Relaxed structures from a DFT study of these cases:
- a Si vacancy with added 2 H near the interface of SiO2 on the polar faces of 4H-SiC
- a Si vacancy near the interface of SiO2 on the polar faces of 4H-SiC

They can include metastable forms and reference structures, such as a clean host or a free molecule. Learned potentials proposed many of the starting structures, and made any amorphous part.

A periodic cell (C91H10O63Si119, charge -1, net moment 1 μB), relaxed in r2SCAN:
283
Lattice="11.0972 0 0 -0.4268 11.089 0 -0.8096 0.6209 25.9901" pbc="T T T"
C 4.06 4.63 0.499
C 4.932 1.627 0.635
C 3.171 7.622 0.626
C 7.958 1.038 0.728
C 1.883 2.377 0.75
C 0.969 5.297 0.72
C 6.156 6.859 0.696
C 8.273 9.024 0.694
C 2.315 10.556 0.749
C 10.848 0.107 0.756
C 10.01 3.047 0.777
C 7.03 3.885 0.772
C 9.181 6.062 0.808
C 0.18 8.285 0.795
C 5.302 9.811 0.774
Si 3.625 2.892 1.224
Si 2.752 5.848 1.164
Si 6.593 2.17 1.342
Si 5.736 5.125 1.289
Si 7.851 7.318 1.346
Si 4.876 8.081 1.329
Si 1.893 8.814 1.337
Si 7.03 10.317 1.263
Si 1.456 0.656 1.371
Si 0.602 3.574 1.375
Si 8.734 4.313 1.384
Si -0.228 6.581 1.428
Si 9.979 9.495 1.37
Si 4.032 11.038 1.353
Si 9.63 1.361 1.487
C 2.746 5.838 3.118
C 6.589 2.146 3.228
C 3.616 2.892 3.153
C 5.724 5.107 3.189
C 7.871 7.315 3.228
C 4.874 8.068 3.211
C 1.9 8.801 3.225
C 7.029 10.307 3.184
C 4.03 11.031 3.233
C 1.463 0.663 3.251
C 9.597 1.383 3.321
C 0.614 3.603 3.253
C 8.731 4.351 3.256
C -0.226 6.567 3.281
C 9.995 9.516 3.251
Si 5.304 3.381 3.838
Si 2.336 4.119 3.815
Si 4.444 6.336 3.819
Si 1.491 7.067 3.846
Si 6.587 8.566 3.834
Si 6.166 0.424 3.857
Si 3.179 1.173 3.851
Si 0.205 1.89 3.915
Si 8.293 2.627 3.886
Si 10.441 4.839 3.887
Si 7.434 5.59 3.851
Si 9.577 7.8 3.885
Si 3.601 9.302 3.86
Si 0.612 10.022 3.875
Si 8.721 10.746 3.894
C 6.163 0.412 5.748
C 5.306 3.375 5.737
C 2.336 4.119 5.725
C 7.436 5.591 5.741
C 4.447 6.338 5.721
C 1.486 7.068 5.74
C 6.584 8.561 5.731
C 3.176 1.168 5.753
C 0.194 1.892 5.788
C 8.29 2.627 5.764
C 10.437 4.845 5.764
C 9.578 7.803 5.765
C 3.6 9.299 5.753
C 0.612 10.026 5.767
C 8.717 10.75 5.773
Si 1.473 0.664 6.404
Si 9.572 1.39 6.387
Si 6.579 2.133 6.378
Si 3.605 2.888 6.385
Si 0.633 3.623 6.381
Si 8.721 4.356 6.374
Si 5.722 5.106 6.36
Si 2.755 5.837 6.378
Si -0.224 6.574 6.373
Si 7.858 7.323 6.366
Si 4.877 8.062 6.37
Si 1.897 8.795 6.386
Si 10.001 9.527 6.402
Si 7.009 10.273 6.397
Si 4.029 11.022 6.389
C 8.724 4.354 8.247
C 5.718 5.109 8.239
C -0.222 6.578 8.246
C 7.854 7.329 8.238
C 1.469 0.667 8.29
C 9.569 1.387 8.255
C 6.573 2.125 8.258
C 3.605 2.883 8.282
C 0.636 3.624 8.255
C 2.748 5.834 8.27
C 4.875 8.061 8.261
C 1.892 8.796 8.271
C 9.999 9.531 8.284
C 7.006 10.277 8.285
C 4.024 11.019 8.282
Si 6.985 3.857 8.842
Si 9.154 6.11 8.838
Si 7.867 0.916 8.923
Si 4.874 1.65 8.944
Si 1.901 2.397 8.93
Si 10.032 3.101 8.857
Si 4.026 4.606 8.921
Si 1.042 5.342 8.917
Si 6.156 6.829 8.892
Si 3.17 7.561 8.906
Si 0.185 8.298 8.91
Si 8.284 9.042 8.92
Si 5.299 9.784 8.924
Si 2.322 10.52 8.92
Si -0.674 11.261 8.918
C 10.046 3.086 10.713
C 6.977 3.852 10.689
C 9.151 6.115 10.683
C 7.869 0.923 10.826
C 1.9 2.405 10.832
C 4.03 4.608 10.824
C 1.039 5.337 10.822
C 6.153 6.829 10.783
C 3.16 7.561 10.794
C 0.175 8.292 10.796
C 8.276 9.04 10.815
C 5.296 9.786 10.821
C 2.316 10.521 10.805
C -0.68 11.267 10.805
C 4.871 1.65 10.867
Si 8.728 4.348 11.116
Si 1.46 0.67 11.422
Si 5.763 5.096 11.402
Si -0.27 6.558 11.421
Si 7.866 7.29 11.42
Si 4.873 8.058 11.435
Si 1.878 8.796 11.428
Si 9.993 9.536 11.424
Si 9.578 1.417 11.473
Si 6.598 2.168 11.458
Si 3.593 2.9 11.508
Si 0.596 3.616 11.468
Si 2.752 5.842 11.461
Si 7.003 10.283 11.463
Si 4.011 10.996 11.49
C 8.75 4.302 12.836
C 1.464 0.673 13.275
C 5.818 5.085 13.279
C -0.287 6.527 13.318
C 7.955 7.165 13.295
C 4.678 8 13.285
C 1.846 8.801 13.3
C 9.989 9.549 13.283
C 7.006 10.4 13.328
C 9.584 1.435 13.446
C 6.607 2.204 13.377
C 0.565 3.617 13.421
C 2.773 5.848 13.361
C 4.008 10.991 13.408
C 3.577 2.921 13.467
Si 7.653 5.391 13.821
H 7.174 7.748 13.793
H 6.721 9.447 13.789
Si 8.361 2.854 13.894
Si 10.196 4.78 13.866
Si 4.559 6.295 13.939
Si 1.415 7.068 13.91
Si 9.584 7.808 13.911
Si 0.585 10.041 13.903
Si 6.149 0.479 13.978
Si 3.151 1.149 13.972
Si 0.216 1.867 14.006
Si 5.342 3.426 13.969
Si 3.528 9.235 14.046
Si 8.713 10.764 13.989
Si 2.243 4.192 14.053
C 8.725 4.368 15.161
H 1.274 7.138 15.358
O 9.558 7.962 15.517
O 0.674 10.214 15.546
O 6.02 0.537 15.586
O 2.952 1.037 15.604
O 5.513 3.636 15.599
O 4.769 6.16 15.564
O 8.733 10.504 15.596
O 0.427 1.658 15.668
O 2.006 4.478 15.674
O 3.318 8.957 15.658
O 6.98 8.501 16.072
Si 1.53 0.543 16.236
H 8.702 4.414 16.247
Si 8.449 8.98 16.244
Si 5.197 4.925 16.532
Si 6.233 0.832 17.142
H 10.392 1.723 17.079
Si 2.419 5.138 17.108
O 2.469 6.751 17.11
Si 3.114 8.249 17.119
O 7.47 1.862 17.306
O 3.896 4.568 17.429
O 4.908 1.566 17.747
O 6.295 5.263 17.662
O 4.576 8.192 17.78
O 9.042 9.031 17.774
O 1.242 11.504 17.836
O 6.091 10.52 17.883
O 10.036 1.558 17.965
O 2.105 9.096 18.068
O 1.518 4.582 18.337
Si 8.628 2.191 18.383
O 8.766 3.809 18.536
Si 5.686 9.088 18.531
O 9.027 6.508 18.706
Si 8.514 8.044 18.921
Si 1.519 10.323 18.944
O 6.9 8.139 19.01
Si 4.584 2.256 19.176
O 3.011 2.607 19.329
Si 5.909 5.081 19.263
O 5.478 3.543 19.501
Si 8.738 5.122 19.487
Si 1.897 3.714 19.665
H 4.877 6.011 19.712
O 0.128 10.044 19.707
O 8.174 1.49 19.777
O 4.953 9.551 19.917
O 7.261 5.278 20.134
O 2.584 10.661 20.139
O 0.54 3.013 20.212
O 5.027 1.167 20.279
O 9.12 8.563 20.331
Si 4.148 10.742 20.61
O 9.816 4.893 20.671
Si -0.97 9.708 20.839
O 2.438 4.678 20.886
Si 8.686 1.183 21.27
Si -0.508 3.62 21.302
O 9.268 11.002 21.308
O 9.539 2.488 21.741
O 1.056 6.723 21.767
O -0.204 9.071 22.129
O 7.375 0.949 22.218
Si 1.653 5.268 22.179
O 4.575 10.64 22.181
O 0.418 4.235 22.512
Si 0.196 7.659 22.769
Si 5.638 11.518 23.042
O 9.965 6.812 23.207
O 2.539 5.522 23.514
O 5.208 1.551 23.807
O 8.83 4.463 24.095
O 1.14 7.907 24.073
O 4.117 3.697 24.22
O 9.763 2.033 24.319
O 5.088 5.987 24.312
O 3.937 8.178 24.27
O 6.677 8.246 24.277
O 2.388 10.113 24.33
O 8.713 10.371 24.332
O 6.167 10.66 24.3
O -0.001 11.241 24.329
O 2.619 1.584 24.363
Si 9.59 5.881 24.464
Si 3.685 5.174 24.604
Si 4.079 2.196 24.736
Si 5.322 7.511 24.817
Si 2.443 8.559 24.768
Si 7.315 9.672 24.829
Si 1.499 11.317 24.896
Si 9.632 11.625 24.881
Si 8.793 3.124 25.039
O 7.436 2.147 25.319
O -0.097 5.657 25.282
O 8.547 6.763 25.35
H 0.99 3.009 25.645
H 6.252 4.494 25.668
H -0.649 8.859 25.69
H 4.462 10.442 25.671

A periodic cell (C91H10O63Si119, charge -1, net moment 1 μB), relaxed in r2SCAN:
283
Lattice="11.0972 0 0 -0.4268 11.089 0 -0.8096 0.6209 25.9901" pbc="T T T"
C 4.065 4.637 0.5
C 4.936 1.635 0.639
C 3.177 7.627 0.627
C 7.964 1.043 0.729
C 0.975 5.303 0.721
C 6.162 6.864 0.696
C 8.279 9.029 0.694
C 2.321 10.561 0.75
C 10.854 0.113 0.756
C 1.889 2.383 0.75
C 10.017 3.053 0.777
C 7.036 3.891 0.771
C 9.186 6.068 0.808
C 0.186 8.29 0.795
C 5.307 9.817 0.775
Si 3.629 2.899 1.229
Si 2.757 5.854 1.168
Si 6.599 2.176 1.343
Si 5.742 5.131 1.291
Si 7.857 7.323 1.348
Si 4.882 8.087 1.332
Si 1.899 8.819 1.339
Si 7.036 10.323 1.266
Si 1.462 0.662 1.373
Si 0.609 3.58 1.378
Si 8.74 4.319 1.386
Si -0.222 6.586 1.43
Si 9.986 9.5 1.372
Si 4.037 11.044 1.356
Si 9.636 1.366 1.488
C 2.752 5.843 3.119
C 6.596 2.151 3.228
C 3.622 2.898 3.154
C 5.73 5.112 3.188
C 7.878 7.32 3.228
C 4.88 8.073 3.212
C 1.906 8.806 3.225
C 7.036 10.312 3.184
C 4.036 11.036 3.233
C 1.47 0.669 3.251
C 9.604 1.388 3.321
C 0.62 3.609 3.254
C 8.737 4.356 3.256
C -0.22 6.572 3.281
C 10.001 9.521 3.251
Si 5.311 3.387 3.84
Si 2.342 4.125 3.818
Si 4.45 6.341 3.822
Si 1.498 7.072 3.849
Si 6.594 8.571 3.836
Si 6.172 0.429 3.858
Si 3.186 1.179 3.853
Si 0.212 1.895 3.916
Si 8.3 2.632 3.887
Si 10.447 4.844 3.889
Si 7.44 5.595 3.853
Si 9.583 7.805 3.887
Si 3.608 9.307 3.863
Si 0.619 10.027 3.877
Si 8.727 10.751 3.895
C 6.17 0.417 5.747
C 5.312 3.381 5.737
C 2.343 4.125 5.726
C 7.442 5.595 5.741
C 4.454 6.343 5.722
C 1.493 7.073 5.74
C 6.59 8.565 5.731
C 3.183 1.173 5.753
C 0.201 1.897 5.787
C 8.297 2.631 5.763
C 10.443 4.849 5.764
C 9.585 7.807 5.765
C 3.607 9.304 5.753
C 0.62 10.03 5.768
C 8.724 10.754 5.772
Si 1.48 0.669 6.405
Si 9.579 1.395 6.387
Si 6.585 2.138 6.378
Si 3.612 2.893 6.388
Si 0.64 3.628 6.382
Si 8.728 4.36 6.374
Si 5.729 5.112 6.364
Si 2.762 5.843 6.383
Si -0.216 6.578 6.374
Si 7.864 7.327 6.368
Si 4.884 8.067 6.374
Si 1.906 8.799 6.39
Si 10.009 9.531 6.402
Si 7.015 10.277 6.398
Si 4.035 11.027 6.391
C 8.731 4.356 8.245
C 5.726 5.114 8.242
C -0.212 6.582 8.245
C 7.861 7.332 8.238
C 1.476 0.671 8.29
C 9.577 1.391 8.253
C 6.579 2.13 8.254
C 3.612 2.888 8.282
C 0.644 3.629 8.256
C 2.757 5.841 8.272
C 4.883 8.065 8.261
C 1.901 8.8 8.272
C 10.007 9.535 8.282
C 7.012 10.281 8.283
C 4.03 11.024 8.28
Si 6.991 3.861 8.844
Si 9.163 6.112 8.834
Si 7.872 0.921 8.918
Si 4.881 1.654 8.943
Si 1.909 2.402 8.93
Si 10.04 3.104 8.856
Si 4.033 4.612 8.924
Si 1.053 5.347 8.918
Si 6.16 6.836 8.903
Si 3.182 7.567 8.921
Si 0.195 8.302 8.91
Si 8.291 9.045 8.916
Si 5.303 9.786 8.928
Si 2.329 10.523 8.921
Si -0.668 11.265 8.917
C 10.054 3.087 10.713
C 6.983 3.853 10.691
C 9.165 6.111 10.676
C 7.875 0.928 10.815
C 1.906 2.408 10.833
C 4.038 4.614 10.826
C 1.052 5.341 10.823
C 6.163 6.838 10.79
C 3.181 7.57 10.802
C 0.185 8.295 10.797
C 8.286 9.04 10.809
C 5.297 9.791 10.815
C 2.321 10.526 10.805
C -0.673 11.269 10.806
C 4.877 1.656 10.865
Si 8.734 4.347 11.112
Si 1.467 0.673 11.421
Si 5.772 5.106 11.403
Si -0.257 6.558 11.413
Si 7.881 7.286 11.404
Si 1.893 8.796 11.432
Si 10.001 9.537 11.416
Si 9.58 1.418 11.467
Si 6.603 2.167 11.46
Si 3.6 2.907 11.507
Si 0.604 3.621 11.467
Si 2.767 5.855 11.467
Si 4.894 8.075 11.51
Si 6.998 10.274 11.452
Si 4.019 11.001 11.486
C 8.753 4.303 12.834
C 1.466 0.677 13.277
C 5.82 5.096 13.279
C -0.275 6.525 13.314
C 7.977 7.175 13.281
C 4.82 8.067 13.342
C 1.853 8.806 13.305
C 9.999 9.549 13.285
C 7.026 10.463 13.279
C 9.586 1.435 13.449
C 6.604 2.198 13.39
C 0.57 3.619 13.421
C 2.787 5.855 13.368
C 4 10.995 13.4
C 3.578 2.926 13.468
H 7.156 7.809 13.627
Si 7.651 5.398 13.807
Si 8.357 2.855 13.893
Si 10.201 4.779 13.862
Si 4.581 6.368 13.917
Si 1.432 7.073 13.903
Si 9.602 7.803 13.876
Si 0.603 10.041 13.898
Si 6.137 0.442 13.969
Si 3.155 1.15 13.966
Si 0.221 1.872 14.003
Si 5.34 3.437 13.965
Si 2.251 4.205 14.047
Si 3.573 9.203 14.01
Si 8.706 10.75 13.953
C 8.727 4.376 15.158
H 1.271 7.144 15.352
H 6.468 8.616 15.409
O 9.563 7.944 15.507
O 6.044 0.457 15.594
O 2.953 1.034 15.602
O 5.507 3.641 15.601
O 4.799 6.19 15.56
O 0.655 10.218 15.55
O 8.693 10.483 15.585
O 0.425 1.664 15.67
O 2.006 4.487 15.674
O 3.334 8.962 15.651
Si 1.53 0.549 16.229
H 8.704 4.422 16.244
O 7.042 8.438 16.166
Si 8.567 8.998 16.244
Si 5.196 4.941 16.516
Si 6.216 0.805 17.143
H 10.399 1.759 17.078
Si 2.419 5.152 17.099
O 2.473 6.767 17.114
Si 3.112 8.266 17.106
O 7.445 1.843 17.317
O 3.898 4.588 17.425
O 4.882 1.526 17.739
O 6.292 5.284 17.655
O 4.577 8.217 17.788
O 8.997 9.001 17.792
O 1.228 11.51 17.835
O 10.015 1.551 17.944
O 6.082 10.494 17.909
O 2.115 9.113 18.073
O 1.516 4.602 18.332
Si 8.612 2.182 18.381
O 8.745 3.8 18.541
Si 5.634 9.104 18.615
O 8.991 6.506 18.724
Si 1.504 10.332 18.941
Si 8.479 8.03 18.971
O 6.868 8.152 19.04
Si 4.564 2.249 19.155
Si 5.89 5.071 19.247
O 2.997 2.614 19.31
O 5.48 3.524 19.457
Si 8.712 5.107 19.498
Si 1.889 3.727 19.655
H 4.851 5.988 19.709
O 0.104 10.03 19.687
O 8.175 1.472 19.775
O 4.899 9.555 19.982
O 7.233 5.268 20.136
O 0.529 3.028 20.198
O 2.543 10.681 20.16
O 5.002 1.175 20.276
O 9.101 8.574 20.353
Si 4.098 10.771 20.65
O 9.796 4.894 20.675
Si -0.969 9.713 20.849
O 2.438 4.677 20.883
Si 8.684 1.184 21.274
Si -0.512 3.625 21.301
O 9.273 11.007 21.317
O 9.534 2.491 21.735
O 1.057 6.723 21.761
O -0.193 9.07 22.124
O 7.367 0.948 22.212
Si 1.656 5.27 22.177
O 4.538 10.683 22.213
O 0.418 4.239 22.505
Si 0.204 7.658 22.772
Si 5.636 11.535 23.059
O 9.97 6.816 23.206
O 2.54 5.529 23.51
O 5.231 1.58 23.829
O 8.838 4.467 24.093
O 1.149 7.908 24.07
O 4.106 3.705 24.218
O 9.772 2.039 24.316
O 5.088 5.993 24.31
O 3.943 8.185 24.269
O 6.681 8.252 24.275
O 2.389 10.114 24.329
O 8.715 10.38 24.329
O 6.169 10.661 24.299
O 0.005 11.246 24.328
O 2.631 1.582 24.359
Si 9.595 5.885 24.467
Si 3.684 5.183 24.607
Si 4.082 2.208 24.746
Si 5.328 7.516 24.82
Si 2.449 8.562 24.772
Si 7.32 9.677 24.832
Si 1.505 11.32 24.899
Si 9.637 11.631 24.883
Si 8.803 3.129 25.041
O 7.45 2.147 25.319
O -0.091 5.665 25.281
O 8.55 6.767 25.349
H 0.997 3.015 25.645
H 6.258 4.499 25.666
H -0.643 8.864 25.69
H 4.466 10.448 25.672

A periodic cell (C91H10O63Si119), relaxed in r2SCAN:
283
Lattice="11.0972 0 0 -0.4268 11.089 0 -0.8096 0.6209 25.9901" pbc="T T T"
C 4.061 4.632 0.499
C 4.932 1.63 0.638
C 3.171 7.623 0.625
C 7.959 1.039 0.728
C 0.97 5.298 0.72
C 6.157 6.86 0.695
C 8.275 9.024 0.695
C 2.317 10.557 0.749
C 10.849 0.108 0.756
C 1.884 2.379 0.75
C 10.011 3.048 0.777
C 7.031 3.886 0.771
C 9.182 6.063 0.808
C 0.182 8.286 0.796
C 5.302 9.813 0.775
Si 3.625 2.894 1.222
Si 2.753 5.85 1.16
Si 6.594 2.171 1.339
Si 5.737 5.127 1.286
Si 7.852 7.319 1.344
Si 4.877 8.082 1.325
Si 1.895 8.815 1.334
Si 7.032 10.318 1.26
Si 1.457 0.658 1.369
Si 0.603 3.576 1.373
Si 8.736 4.314 1.382
Si -0.227 6.582 1.426
Si 9.981 9.496 1.368
Si 4.032 11.04 1.351
Si 9.632 1.362 1.485
C 2.748 5.839 3.119
C 6.591 2.147 3.229
C 3.617 2.894 3.154
C 5.726 5.108 3.189
C 7.873 7.316 3.228
C 4.876 8.069 3.211
C 1.901 8.802 3.225
C 7.031 10.309 3.184
C 4.032 11.033 3.233
C 1.465 0.665 3.251
C 9.598 1.384 3.322
C 0.615 3.605 3.254
C 8.732 4.353 3.256
C -0.225 6.568 3.281
C 9.997 9.517 3.252
Si 3.181 1.175 3.847
Si 5.306 3.383 3.834
Si 2.337 4.121 3.811
Si 7.435 5.591 3.847
Si 4.446 6.337 3.814
Si 1.493 7.068 3.842
Si 6.589 8.568 3.829
Si 6.168 0.425 3.853
Si 0.207 1.892 3.911
Si 8.295 2.629 3.883
Si 10.442 4.84 3.883
Si 9.579 7.801 3.881
Si 3.603 9.304 3.856
Si 0.614 10.023 3.871
Si 8.723 10.747 3.89
C 6.166 0.414 5.749
C 5.309 3.377 5.738
C 2.338 4.12 5.726
C 7.438 5.593 5.742
C 4.45 6.34 5.721
C 1.488 7.07 5.741
C 6.587 8.562 5.732
C 3.179 1.169 5.753
C 0.196 1.893 5.788
C 8.293 2.628 5.766
C 10.439 4.846 5.765
C 9.58 7.804 5.766
C 3.602 9.301 5.753
C 0.615 10.027 5.768
C 8.719 10.752 5.774
Si 1.476 0.666 6.398
Si 9.575 1.392 6.383
Si 6.581 2.135 6.374
Si 3.608 2.889 6.38
Si 0.635 3.624 6.375
Si 8.724 4.358 6.37
Si 5.725 5.107 6.354
Si 2.758 5.838 6.37
Si -0.222 6.575 6.367
Si 7.861 7.324 6.36
Si 4.88 8.064 6.361
Si 1.9 8.797 6.378
Si 10.004 9.529 6.396
Si 7.011 10.275 6.392
Si 4.032 11.024 6.383
C 8.727 4.356 8.249
C 5.722 5.109 8.241
C -0.22 6.58 8.246
C 7.857 7.331 8.24
C 1.472 0.669 8.29
C 9.572 1.389 8.256
C 6.576 2.127 8.26
C 3.608 2.883 8.283
C 0.639 3.625 8.256
C 2.752 5.835 8.27
C 4.88 8.063 8.26
C 1.895 8.799 8.271
C 10.002 9.533 8.284
C 7.01 10.279 8.287
C 4.028 11.021 8.283
Si 6.989 3.858 8.839
Si 9.157 6.111 8.834
Si 7.871 0.919 8.918
Si 4.878 1.651 8.939
Si 1.904 2.399 8.925
Si 10.035 3.103 8.853
Si 4.029 4.605 8.914
Si 1.044 5.343 8.908
Si 6.16 6.828 8.883
Si 3.173 7.562 8.888
Si 0.188 8.299 8.902
Si 8.288 9.043 8.914
Si 5.303 9.787 8.915
Si 2.325 10.524 8.914
Si -0.671 11.264 8.913
C 10.049 3.089 10.714
C 6.98 3.853 10.692
C 9.152 6.118 10.686
C 7.872 0.926 10.826
C 1.904 2.407 10.833
C 4.033 4.609 10.824
C 1.04 5.338 10.819
C 6.155 6.829 10.785
C 3.15 7.56 10.791
C 0.179 8.294 10.795
C 8.28 9.042 10.816
C 5.298 9.789 10.824
C 2.32 10.525 10.805
C -0.675 11.269 10.805
C 4.875 1.651 10.872
Si 8.73 4.35 11.115
Si 1.462 0.675 11.418
Si 5.765 5.094 11.398
Si 2.752 5.837 11.448
Si -0.266 6.559 11.414
Si 7.87 7.295 11.419
Si 4.877 8.06 11.402
Si 1.879 8.805 11.417
Si 9.999 9.542 11.418
Si 9.582 1.42 11.47
Si 6.602 2.169 11.459
Si 3.596 2.9 11.506
Si 0.599 3.617 11.464
Si 7.011 10.287 11.458
Si 4.012 10.999 11.487
C 8.755 4.301 12.838
C 1.471 0.679 13.276
C 5.826 5.08 13.28
C 2.772 5.861 13.348
C -0.283 6.525 13.316
C 7.952 7.163 13.297
C 4.591 7.973 13.26
C 1.851 8.795 13.293
C 10.002 9.547 13.281
C 7.012 10.4 13.323
C 9.592 1.438 13.447
C 6.614 2.203 13.384
C 0.573 3.622 13.418
C 4.013 10.995 13.413
C 3.584 2.924 13.472
Si 7.663 5.389 13.829
H 7.199 7.751 13.844
H 6.744 9.447 13.793
Si 8.367 2.854 13.9
Si 10.202 4.779 13.87
Si 1.416 7.068 13.914
Si 9.593 7.808 13.908
Si 0.59 10.06 13.91
Si 6.16 0.479 13.987
Si 3.153 1.156 13.98
Si 0.222 1.872 14.01
Si 5.349 3.42 13.98
Si 4.572 6.267 13.955
Si 8.719 10.772 13.988
Si 2.25 4.186 14.062
Si 3.523 9.265 14.078
C 8.732 4.37 15.166
H 1.284 7.142 15.361
O 9.58 7.956 15.516
O 0.679 10.222 15.549
O 6.026 0.513 15.592
O 2.956 1.037 15.609
O 5.517 3.642 15.606
O 4.774 6.166 15.57
O 8.73 10.499 15.594
O 0.434 1.667 15.669
O 2.006 4.493 15.671
O 3.317 8.961 15.673
O 7.014 8.441 15.903
Si 1.532 0.552 16.249
Si 8.455 8.972 16.217
H 8.711 4.415 16.252
Si 5.198 4.926 16.548
H 10.396 1.752 17.098
Si 2.41 5.14 17.118
O 2.459 6.755 17.109
Si 3.1 8.252 17.143
Si 6.234 0.802 17.155
O 7.467 1.835 17.312
O 3.889 4.572 17.427
O 6.291 5.278 17.671
O 4.904 1.523 17.761
O 4.564 8.192 17.794
O 8.972 9.015 17.761
O 1.239 11.509 17.845
O 6.095 10.469 17.866
O 10.03 1.553 17.97
O 2.093 9.105 18.078
O 1.508 4.58 18.337
Si 8.621 2.182 18.393
O 8.748 3.802 18.531
Si 5.65 9.084 18.585
O 9.006 6.502 18.706
Si 8.483 8.03 18.931
O 6.866 8.116 19.011
Si 1.501 10.33 18.96
Si 4.577 2.245 19.178
O 3.007 2.61 19.312
Si 5.908 5.072 19.275
O 5.487 3.526 19.472
Si 8.733 5.111 19.491
Si 1.891 3.71 19.669
H 4.866 5.988 19.73
O 0.101 10.042 19.696
O 8.164 1.478 19.781
O 4.923 9.563 19.95
O 7.258 5.266 20.144
O 0.538 3.004 20.212
O 2.558 10.666 20.16
O 5.005 1.172 20.3
O 9.092 8.574 20.324
Si 4.116 10.756 20.647
O 9.821 4.887 20.66
Si -0.987 9.707 20.843
O 2.437 4.674 20.884
Si 8.677 1.182 21.279
Si -0.508 3.615 21.304
O 9.26 11.002 21.317
O 9.529 2.49 21.738
O 1.054 6.72 21.762
O -0.212 9.061 22.117
O 7.364 0.946 22.22
Si 1.653 5.267 22.179
O 4.555 10.65 22.208
O 0.419 4.232 22.509
Si 0.195 7.654 22.767
Si 5.634 11.522 23.059
O 9.965 6.808 23.204
O 2.538 5.527 23.511
O 5.214 1.562 23.821
O 8.83 4.463 24.095
O 1.14 7.91 24.067
O 4.109 3.7 24.219
O 9.764 2.033 24.317
O 5.088 5.987 24.311
O 3.937 8.179 24.268
O 6.679 8.247 24.275
O 2.39 10.114 24.329
O 8.713 10.371 24.331
O 6.166 10.66 24.309
O 0 11.239 24.328
O 2.618 1.584 24.362
Si 9.59 5.88 24.464
Si 3.684 5.177 24.602
Si 4.075 2.202 24.74
Si 5.324 7.512 24.815
Si 2.443 8.559 24.765
Si 7.318 9.671 24.83
Si 1.5 11.317 24.895
Si 9.633 11.625 24.88
Si 8.795 3.124 25.038
O 7.44 2.144 25.32
O -0.096 5.658 25.282
O 8.548 6.765 25.35
H 0.992 3.011 25.645
H 6.253 4.495 25.667
H -0.648 8.86 25.69
H 4.461 10.444 25.672
